compound; space group; functional; result
Y2Zn; Pnma, No. 62; r2SCAN meta-GGA; DOS at E_F 0.32 per eV per atom
AgZnAl2; C2/m, No. 12; r2SCAN meta-GGA; "unscreened plasma energy of the conduction electrons 8.64 eV; unscreened plasma energy (minimum over polarisation directions) 7.00 eV; ħω of the lowest plasmon 13.59 eV; plasmonic figure of merit −ε′/ε″ at 633 nm 1.1; solar absorptance at zero transmittance 19 %; T_lum (film thickness 10 nm) 15 %"
CaWF5; P2_1/c, No. 14; r2SCAN+U; "onset of opposite-spin states below the top of the valence band 3.75 eV; opposite-spin CBM relative to the overall CBM 0.29 eV"
K2Cr2VS6; C2/m, No. 12; r2SCAN meta-GGA; "ΔE_hull 43 meV/atom; crystal binding energy relative to isolated atoms 4.04 eV per atom; density 2.98 g/cm³"
NbPt5Al; P4/mmm, No. 123; r2SCAN meta-GGA; "⟨q_Bader⟩(Nb) 1.75 e; ⟨q_Bader⟩(Pt) -0.79 e; ⟨q_Bader⟩(Al) 2.22 e"
Zr6Zn5Al; Immm, No. 71; r2SCAN meta-GGA; "4d orbital population per Zr atom (occupied states) 3.5; mean energy of the filled zirconium 4d states measured from the Fermi level -1.98 eV; 3d orbital population per Zn atom (occupied states) 9.9; mean energy of the filled zinc 3d states measured from the Fermi level -7.52 eV; 3p orbital population per Al atom (occupied states) 2.7; mean energy of the filled aluminum 3p states measured from the Fermi level -2.61 eV"
Sc3Ni11Ge4; P6_3/mmc, No. 194; r2SCAN meta-GGA; bulk elastic modulus 163 GPa
FrHTe; Amm2; r2SCAN+rVV10 shifted to the HSE06 gap; "n_a(589 nm) 2.91; b-axis refractive index at 589 nm 2.05; refractive index n in the crystallographic c direction at λ = 589 nm 2.02"